[r²SCAN] In2PtMg6 (space group P-62m): lightness (L*) = 90, color coordinate a* = 1, colour coordinate b* = 1, chroma C* = 2
[r²SCAN] RuHfGe (space group P-62m): lightness (L*) = 76, color coordinate a* = 0.00, colour coordinate b* = 1, chroma C* = 1
[r²SCAN] Zn2Ag9Sr3 (space group Immm): lightness (L*) = 89, color coordinate a* = 0.00, colour coordinate b* = 1, chroma C* = 1
[r²SCAN+rVV10] Bi4ZnAg3Ba2 (space group P-4m2): lightness (L*) = 76, color coordinate a* = -2, colour coordinate b* = -3, chroma C* = 3
[r²SCAN] Al3NiMg2 (space group P6_3/mmc): lightness (L*) = 86, color coordinate a* = -1, colour coordinate b* = 3, chroma C* = 3
[r²SCAN] SnZn5Ag7 (space group Imm2): lightness (L*) = 90, color coordinate a* = 0.00, colour coordinate b* = 0.00, chroma C* = 0.00
[r²SCAN] Cu2SrBaAs4 (space group Amm2): lightness (L*) = 69, color coordinate a* = 4, colour coordinate b* = 6, chroma C* = 7
[r²SCAN] Ag3Sc2Y3 (space group Immm): lightness (L*) = 76, color coordinate a* = 4, colour coordinate b* = 5, chroma C* = 6
[r²SCAN] GaTa2Sb3 (space group P-4m2): lightness (L*) = 74, color coordinate a* = 0.00, colour coordinate b* = -2, chroma C* = 2
[r²SCAN] NdIr3 (space group R-3m): lightness (L*) = 83, color coordinate a* = 2, colour coordinate b* = 2, chroma C* = 2
[r²SCAN] Ir3SrGe7 (space group R-3c): lightness (L*) = 75, color coordinate a* = 0.00, colour coordinate b* = 0.00, chroma C* = 0.00
[r²SCAN] Pt8As (space group I4/mmm): lightness (L*) = 88, color coordinate a* = 0.00, colour coordinate b* = 2, chroma C* = 2